Sc6GaTe2 [P-62m] by SevenNet-l3i5 (machine-learned potential) -> shear modulus (Hill average) 24.13 GPa, Young's modulus (Hill average) 65.15 GPa, elastic constant C11 101.2 GPa, elastic constant C12 65.32 GPa, elastic constant C13 53.55 GPa, elastic constant C33 104.5 GPa
Ru4SnSi3 [R3] by PET-OMAD-S (machine-learned potential) -> shear modulus (Hill average) 86.54 GPa, Young's modulus (Hill average) 225.8 GPa, elastic constant C11 321.0 GPa, elastic constant C12 143.6 GPa, elastic constant C13 123.8 GPa, elastic constant C33 312.6 GPa
ordered YGa₀.₅Al₁.₅N₃ [Cm] by MACE-MPA-0+D3(BJ) (machine-learned potential) -> shear modulus (Hill average) 54.90 GPa, Young's modulus (Hill average) 146.9 GPa, Poisson's ratio (Hill average) 0.338, longitudinal speed of sound in a polycrystal 7.090 km/s, transverse speed of sound in a polycrystal 3.509 km/s, elastic Debye temperature 501.3 K
Co-Pt-Ni compound CoPtNi [P3m1] by MACE-MPA-0 (machine-learned potential) -> shear modulus (Hill average) 99.33 GPa, Young's modulus (Hill average) 258.4 GPa, elastic constant C11 386.7 GPa, elastic constant C12 163.4 GPa, elastic constant C13 127.1 GPa, elastic constant C33 346.2 GPa
lanthanum monoselenide [Fm3̄m], at the lattice parameters of LaS by CHGNet 0.3.0 (machine-learned potential) -> shear modulus (Hill average) 17.44 GPa, Young's modulus (Hill average) 49.76 GPa, elastic constant C11 211.8 GPa, elastic constant C12 63.58 GPa, elastic constant C44 2.34 GPa, Poisson's ratio (Hill average) 0.427
BeSc₃PS₄ [P4̄3m] by PET-OMat-S (machine-learned potential) -> shear modulus (Hill average) 4.52 GPa, Young's modulus (Hill average) 13.29 GPa, elastic constant C11 83.27 GPa, elastic constant C12 72.57 GPa, elastic constant C44 4.03 GPa
bismuth ruthenium iron oxide Bi₂RuFeO₆ [R3] by MACE-MPA-0 (machine-learned potential) -> shear modulus (Hill average) 39.73 GPa, Young's modulus (Hill average) 105.4 GPa, elastic constant C11 169.3 GPa, elastic constant C12 98.33 GPa, elastic constant C13 68.69 GPa, elastic constant C33 122.5 GPa
TaWCo3Cu [R3m] by MACE-MPA-0 (machine-learned potential) -> shear modulus (Hill average) 77.40 GPa, Young's modulus (Hill average) 208.8 GPa, elastic constant C11 356.3 GPa, elastic constant C12 197.7 GPa, elastic constant C13 163.7 GPa, elastic constant C33 316.5 GPa
Ti2N2O [I4/mmm] by SevenNet-l3i5 (machine-learned potential) -> shear modulus (Hill average) 30.27 GPa, Young's modulus (Hill average) 85.99 GPa, Poisson's ratio (Hill average) 0.420, longitudinal speed of sound in a polycrystal 8.265 km/s, transverse speed of sound in a polycrystal 3.063 km/s, elastic Debye temperature 425.6 K
Hg₃S₂Se [Cc] by Stillinger-Weber (force field) -> shear modulus (Hill average) 22.23 GPa, Young's modulus (Hill average) 59.61 GPa, highest zone-centre vibration of the computed cell 344.4 cm⁻¹, energy relative to the Imm2 order -0.020 meV/atom
lithium aluminum telluride [R3m] by PET-OMat-S (machine-learned potential) -> shear modulus (Hill average) 10.75 GPa, Young's modulus (Hill average) 28.33 GPa, elastic constant C11 49.99 GPa, elastic constant C12 24.11 GPa, elastic constant C13 13.17 GPa, elastic constant C33 37.96 GPa
yttrium scandium aluminum nitride YScAlN₃ [P3m1] by PET-OMat-S (machine-learned potential) -> shear modulus (Hill average) 105.5 GPa, Young's modulus (Hill average) 266.0 GPa, elastic constant C11 341.6 GPa, elastic constant C12 127.6 GPa, elastic constant C13 82.56 GPa, elastic constant C33 401.1 GPa
lanthanum bismuth gallium oxide LaBiGa₂O₆ [P4/mmm] by SevenNet-l3i5 (machine-learned potential) -> shear modulus (Hill average) 84.68 GPa, Young's modulus (Hill average) 220.1 GPa, elastic constant C11 274.7 GPa, elastic constant C12 138.8 GPa, elastic constant C13 133.2 GPa, elastic constant C33 286.6 GPa
Hg2SeS [P-4m2] by PET-MAD-S 1.6+D3(BJ) (machine-learned potential) -> shear modulus (Hill average) 12.32 GPa, Young's modulus (Hill average) 34.28 GPa, elastic constant C11 75.25 GPa, elastic constant C12 34.81 GPa, elastic constant C13 48.48 GPa, elastic constant C33 59.90 GPa
indium aluminum antimonide In₂AlSb₃ [P3m1] by r2SCAN -> shear modulus (Hill average) 25.32 GPa, Young's modulus (Hill average) 64.47 GPa, elastic constant C11 85.37 GPa, elastic constant C12 30.35 GPa, elastic constant C13 25.58 GPa
ordered In₀.₄Ga₀.₂Al₀.₄P [R3m] by PET-MAD-S 1.6+D3(BJ) (machine-learned potential) -> shear modulus (Hill average) 39.44 GPa, Young's modulus (Hill average) 100.7 GPa, elastic constant C11 134.0 GPa, elastic constant C12 48.28 GPa, elastic constant C13 40.34 GPa, elastic constant C33 151.1 GPa